GeSc2SeTe3 (Imm2), -1.5% biaxial strain in the (100) plane; PET-OMat-S (machine-learned potential); energy relative to the unstrained cell: 3.584 meV/atom; mean in-plane stress, positive in tension: -1.427 GPa
wurtzite SiGe (P63mc, No. 186), +2.4% strain along the [11-20] axis, no transverse cell relaxation; DFT-PBEsol; energy relative to the unstrained cell: 5.938 meV/atom; uniaxial stress, positive in tension: 3.768 GPa
tetragonal Cs2ClBr (P4/mmm, No. 123), +3.6% biaxial strain parallel to (001); DFT (LDA); energy relative to the unstrained cell: 12.73 meV/atom; mean in-plane stress, positive in tension: 1.602 GPa
tetragonal K2NaMnF6 (I4/mmm, No. 139), +2.4% biaxial strain parallel to (001); MACE-MPA-0 (machine-learned potential); energy relative to the unstrained cell: 4.220 meV/atom; mean in-plane stress, positive in tension: 1.700 GPa
Sn2HfGeN4 (Cm), +1.2% shear strain between [100] and [010]; DFT-PBE; energy relative to the unstrained cell: 0.329 meV/atom; shear stress: 0.557 GPa
monoclinic Cd4Zn4STe7 (Cm, No. 8), biaxially strained by +2% in the (100) plane, cell otherwise fixed; Stillinger-Weber (force field); energy relative to the unstrained cell: 8.740 meV/atom; mean in-plane stress, positive in tension: 2.277 GPa
monoclinic In3GaN4 (Pm, No. 6), [010], [100] shear strain component = +3.6%; GFN1-xTB (tight binding); energy relative to the unstrained cell: 1.760 meV/atom; shear stress: 0.974 GPa
2H-metallic silver, biaxially strained by -3.6% in the (0001) plane, cell otherwise fixed; DFT-r2SCAN (remark: doubtful); energy relative to the unstrained cell: 39.61 meV/atom
rhombohedral ZnHgTe2 (R3m, No. 160), +2% biaxial strain parallel to (0001); r²SCAN+SOC; energy relative to the unstrained cell: 6.372 meV/atom; mean in-plane stress, positive in tension: 1.563 GPa
cubic cobalt triphosphide (CoP3) (Im-3, No. 204), biaxially strained by +1.5% in the (111) plane, cell otherwise fixed; PET-MAD-S 1.6 (machine-learned potential); energy relative to the unstrained cell: 6.164 meV/atom; mean in-plane stress, positive in tension: 4.501 GPa
Ba2ZrTiO6 (P4/mmm), +1.2% shear strain between [100] and [001]; rigid-ion Morse (force field); energy relative to the unstrained cell: 0.632 meV/atom; shear stress: 1.214 GPa
trigonal MgZnO2 (P3m1, No. 156), +1.5% strain along the [0001] axis, no transverse cell relaxation; rigid-ion Morse (force field); energy relative to the unstrained cell: 1.259 meV/atom; uniaxial stress, positive in tension: 2.274 GPa
moschelite (dimercury diiodide), under uniaxial strain of +0.75% in the [100] direction; MACE-MPA-0+D3(BJ) (machine-learned potential); energy relative to the unstrained cell: 0.037 meV/atom; uniaxial stress, positive in tension: 0.044 GPa
orthorhombic NaGe3P3 (Pmc21, No. 26), -3% biaxial strain parallel to (001); PET-OMat-S+D3(BJ) (machine-learned potential); energy relative to the unstrained cell: 10.85 meV/atom; mean in-plane stress, positive in tension: -2.797 GPa
hexagonal WMoS4 (P-6m2, No. 187), under uniaxial strain of -1% in the [11-20] direction; PET-OMAD-S+D3(BJ) (machine-learned potential); energy relative to the unstrained cell: 1.170 meV/atom; uniaxial stress, positive in tension: -2.347 GPa
hexagonal magnesium selenide (MgSe) (P63mc, No. 186), [11-20], [1-100] shear strain component = +2.4%; PET-OMat-S (machine-learned potential); energy relative to the unstrained cell: 0.750 meV/atom; shear stress: 0.366 GPa